Computed values

When solid Nd(C2H12B2N)3(thf) (C2H12B2N has SMILES [BH3-][N+]([BH3-])(C)C) (molecular crystal, space group Pca21, 8 formula units per primitive cell, an ordered model of a disordered crystal) is calculated with rev-vdW-DF2, the Nd-O bond length (avg.) is 2.514 Å, the Nd-B bond length (avg.) is 2.868 Å, the closest intermolecular H···H contact is 1.91 Å, the nearest C–H distance between neighboring molecules is 2.70 Å and the nearest B–H distance between neighboring molecules is 2.89 Å.